compound & space group & experiment & method & elastic shear modulus [GPa] & elastic modulus [GPa] & transverse contraction ratio & density ρ [g/cc] & hydrostatic bulk modulus [GPa] & elastic anisotropy index Aᵁ \\
\hline
hexagonal LaZnGa & #194 & - & DFT-r2SCAN & 46.3 & 112 & 0.22 & 6.47 & 63.5 & 0.66 \\
rhombohedral Na$_{2}$TlSbCl$_{6}$ & #146 & - & r2SCAN+rVV10 & 5.3 & 14.6 & 0.38 & 3.49 & 20.2 & 1.0 \\
monoclinic BaSr$_{3}$Ga & #12 & - & DFT-r2SCAN & 7.1 & 18.6 & 0.30 & 3.38 & 15.4 & 3.3 \\
CaYAuTe3 & P21/m & - & r2SCAN+rVV10 & 20.2 & 52.4 & 0.29 & 6.70 & 42.1 & 0.55 \\
cubic BaTiO$_{3}$ & #221 & Young's modulus 120 GPa (cubic, ceramic, above Tc), density 6.02 g/cm³ (cubic), bulk modulus 200 GPa (cubic perovskite); BaTiO3 (P4mm): shear modulus 37 GPa (298 K), Poisson's ratio 0.3 (ceramic, approximate value) & DFT-r2SCAN & 119 & 293 & 0.23 & 6.08 & 181 & 0.09 \\
rhombohedral Sn$_{3}$Ge$_{2}$Te$_{6}$ & #166 & - & r2SCAN+rVV10 & 13.2 & 35.4 & 0.34 & 6.38 & 36.5 & 1.2 \\
orthorhombic Cu$_{3}$Si & #25 & - & DFT-r2SCAN & 59.0 & 158 & 0.34 & 7.76 & 158 & 0.37 \\
tetragonal Fe$_{3}$Ni & #123 & - & DFT-r2SCAN & 81.6 & 214 & 0.31 & 8.11 & 186 & 1.0 \\
monoclinic Li$_{2}$MnSnS$_{4}$ & #7 & density 2.981 g/cm³ (β, monoclinic, calculated from X-ray cell) & DFT-r2SCAN & 16.5 & 43.5 & 0.31 & 2.96 & 38.9 & 0.13 \\
trigonal Mg$_{2}$Ga$_{2}$Te$_{2}$S$_{3}$ & #164 & - & r2SCAN+rVV10 & 22.7 & 56.5 & 0.25 & 4.16 & 34.4 & 1.1 \\
tetragonal Sc$_{4}$PS$_{3}$ & #139 & - & DFT-r2SCAN & 65.8 & 163 & 0.24 & 3.54 & 104 & 0.75 \\
orthorhombic Y$_{2}$Al$_{3}$Ge & #25 & - & DFT-r2SCAN & 51.7 & 126 & 0.22 & 4.28 & 67.1 & 0.95 \\
cubic Tm$_{6}$Cu$_{16}$Al$_{7}$ & #225 & - & DFT-r2SCAN & 63.6 & 159 & 0.25 & 8.24 & 108 & 0.00 \\
monoclinic SrMg$_{11}$Au & #12 & - & DFT-r2SCAN & 24.7 & 61.6 & 0.25 & 2.99 & 40.6 & 0.42 \\
Sc2MgGa9 & P4/mmm & - & DFT-r2SCAN & 22.7 & 61.7 & 0.36 & 5.99 & 73.8 & 0.61 \\
rhombohedral La$_{2}$AgZn$_{16}$ & #160 & - & DFT-r2SCAN & 50.2 & 126 & 0.26 & 7.60 & 87.5 & 0.06 \\